Computed values

amorphous InGaZnO4 (cooled at 270 K/ps), Ga atom (bonded to 5 O; 2.28 Å from the defect) at interstitial H (charge -1; as a hydroxyl; nearest metals Zn at 2.1 Å, Ga at 2.3 Å, Ga at 2.5 Å, In at 2.9 Å and In at 3.2 Å) by r²SCAN (remark: not checked against measurements; a learned potential made the glass; metals trap two of the electrons, and in HSE06 such forms are almost never as stable as charge +1; includes a lasting rearrangement of the glass; without the cell's charged background, about 0.2 eV higher per unit of positive charge; with the core hole its sign may differ) => initial-state Ga 1s core-level binding energy shift relative to the Ga average in the defect-free film -0.05 eV, initial-state Ga 1s core-level binding energy shift relative to the same atom in the defect-free structure -0.36 eV